formula & space group & case & functional & remark & result \\
\hline
Pb2SSe & Cmmm & - & DFT (PBEsol) & - & Voigt–Reuss–Hill shear modulus 31.43 GPa; VRH Young's modulus 79.60 GPa; ν$_{VRH}$ 0.266 \\
orthorhombic barium gold gallium antimonide Ba$_{2}$Au$_{4}$Ga$_{3}$Sb & No. 21 & lanthanum atom occupying a barium lattice site (La$_\text{Ba}$), 1 of 6 replaced & DFT (PBEsol) & - & length of lattice vector a 6.579 Å; b 6.589 Å; lattice constant c 10.52 Å; average distance from the dopant site to its 18 nearest neighbors 3.532 Å; relative variation of the volume per atom -1.365 % \\
tetragonal yttrium zirconium germanide YZrGe(1 0 0) & No. 139 & 8.2 Å slab & HSE12s & - & average DOS within approximately ±0.2 eV of the Fermi level 1.006 states/eV per atom \\
Y12In3Al & P4/mmm & Tl substituting for In (site 2 of 2), 1 in 6 & HISS & - & average DOS within approximately ±0.4 eV of the Fermi level 1.110 states/eV per atom \\
monoclinic indium hafnium zirconium nitride InHf$_{2}$Zr$_{3}$N$_{4}$ & No. 12 & - & BEEF-vdW & - & mean atomic volume 15 Å^3/atom \\
orthorhombic rhodium platinum boride RhPt$_{2}$B & No. 59 & - & SevenNet-l3i5 (machine-learned potential) & - & lowest optical phonon frequency at Γ (imaginary shown as negative) 46.15 cm⁻¹ \\
monoclinic Hg1 I1 Sb1 Te1 & No. 8 & - & r2SCAN meta-GGA & - & electron effective mass 0.26 mₑ \\
monoclinic Cu2 In1 S1 Se2 & No. 9 & - & r2SCAN meta-GGA & - & length of lattice vector a 6.888 Å; b 11.83 Å; lattice constant c 6.842 Å; crystal density 5.473 g cm⁻³; average distance from each atom to its closest neighbor 2.346 Å; cell angle beta (conventional cell) 109.9 deg \\
MnPd3Al4 & P4/mmm & Fe substituting for Mn, 1 in 4 & MACE-MPA-0 (machine-learned potential) & - & ΔE$_{sub}$ -0.2 eV \\
trigonal strontium zinc tantalate & No. 164 & - & DFT (PBEsol) & - & mean atomic volume 13 Å^3/atom \\
TaTi4C5 & I4/m & (001) surface, 4.3 Å film & DFT (PBEsol) & - & surface energy γ 2.1 J/m2 \\
Ag2CuIn4 & C2/m & (001) surface, 10.5 Å film & DFT-LDA & doubtful & average DOS within approximately ±0.2 eV of the Fermi level 0.428 states/eV per atom \\
tetragonal As4 Be1 Ge1 Si1 Zn1 & No. 82 & - & DFT (PBEsol) & - & crystal density 4.796 g cm⁻³; average distance from each atom to its closest neighbor 2.321 Å; length of lattice vector a 5.483 Å; lattice constant c 10.93 Å; mean Ge–neighbor distance (4 nearest neighbors) 2.431 Å; mean Si–neighbor distance (4 nearest neighbors) 2.382 Å \\
AuCu2I2Br2 & Cmm2 & - & r2SCAN meta-GGA & - & mean atomic volume 29 Å^3/atom \\
orthorhombic cesium lithium mercury selenide CsLiHgSe$_{2}$ & No. 67 & - & vdW-DF3-opt2 & - & theoretical max. energy gap near E$_{F}$ 1.911 eV; theoretical E$_{LUMO}$ − E$_{HOMO}$ 1.911 eV \\
monoclinic N11 O1 Ta6 Y3 & No. 8 & middle pair & DFT (PBEsol) & - & average DOS within approximately ±0.4 eV of the Fermi level 0.203 states/eV per atom \\
orthorhombic S1 Se2 Sr3 & No. 71 & neutral selenium-on-sulfur antisite defect (Se$_\text{S}$), 30-atom simulation cell, with respect to the elemental phases & DFT (PBEsol) & - & formation enthalpy 0.2 eV \\
Fe4Co & P-3m1 & - & HSE12 & - & theoretical band gap 0.0 eV \\
tetragonal Hf-Zn compound HfZn$_{8}$(1 1 0) & No. 139 & 11.7 Å slab & r2SCAN+SOC & - & surface energy γ 1.1 J/m2 \\
cubic lanthanum lutetium aluminum oxide LaLu$_{3}$Al$_{4}$O$_{12}$ & No. 229 & - & r2SCAN meta-GGA & - & enthalpy of formation -3.4 eV per atom \\
tetragonal Hf-Cu-Zn compound HfCu$_{4}$Zn$_{4}$(1 1 0) & No. 139 & 11.9 Å slab & rev-vdW-DF2 & - & work function 4.7 eV \\
HfSb3 & Cmcm & - & r2SCAN meta-GGA & - & enthalpy of formation -0.3 eV per atom \\
tetragonal Ca-Hf-Ir compound CaHfIr(1 0 0) & No. 129 & 11.2 Å slab & DFT (PBEsol) & - & average DOS within approximately ±0.2 eV of the Fermi level 1.000 states/eV per atom \\
Ti4ZnGeC2 & P-6m2 & - & DFT (PBEsol) & - & average DOS within approximately ±0.4 eV of the Fermi level 0.521 states/eV per atom \\